Simulation summary

Task: estimate the hybrid DFT (HSE06) result for AlPO$_{4}$ (space group C222$_{1}$, No. 20).
Answer: calculated minimum direct energy gap 7.59 eV

Task: estimate the DFT (r2SCAN) result for Cu$_{3}$GaS$_{4}$ (space group I$\bar{4}$2m, No. 121).
Answer: theoretical density 4.48 g/cm^3, ΔE vs. competing phases -1 meV atom⁻¹ and N(E$_{F}$) 0.76 per eV per atom

Task: estimate the r²SCAN+D4 result for GaHTe (space group Cmc2$_{1}$, No. 36).
Answer: theoretical density 4.96 g/cm^3 and ΔE vs. competing phases 67 meV atom⁻¹

Task: estimate the hybrid DFT (HSE06) result for CaCO$_{3}$ (space group P$\bar{1}$, No. 2).
Answer: calculated minimum direct energy gap 7.04 eV

Task: estimate the r²SCAN+rVV10 result for Ti$_{2}$PbC (space group P6$_{3}$/mmc, No. 194).
Answer: total magnetic moment per atom 0.00 μB/atom

Q: What does r²SCAN, on the structure from r²SCAN+rVV10, of the electrons alone, at long wavelengths give for SbAsO$_{3}$ (space group Pbca, No. 61)?
A: The n (r²SCAN) is 2.068 and the birefringence calculated with r²SCAN is 0.207.

Q: What does r²SCAN+rVV10 give for Na2SiO3 (space group Cc) (remark: without LO-TO splitting)?
A: The top zone-centre optical mode is 1021 cm-1.

Q: What does optB86b-vdW give for SiBr$_{2}$ (space group Pnma, No. 62)?
A: The theoretical density is 3.34 g/cm^3 and the ΔE vs. competing phases is 27 meV atom⁻¹.

Task: estimate the DFT (r2SCAN) result for YAsSe (space group P4/nmm, No. 129).
Answer: calculated energy gap 0.00 eV

Q: What does r²SCAN+D4 give for ZrCl4 (space group I41/amd)?
A: The theoretical density is 3.41 g/cm^3.
As measured, ZrCl4 (monoclinic, P2/c) has a density of 2.803 g/cm³ (288 K).

Task: estimate the r²SCAN, of the electrons alone, at long wavelengths result for BeAlF$_{5}$ (space group Cc, No. 9).
Answer: n$_{max}$ − n$_{min}$ 0.009 and index of refraction 1.376

Q: What does DFT (r2SCAN) give for Pd$_{2}$PtH$_{2}$ (space group Cc, No. 9)?
A: The formation energy is -0.06 eV atom⁻¹.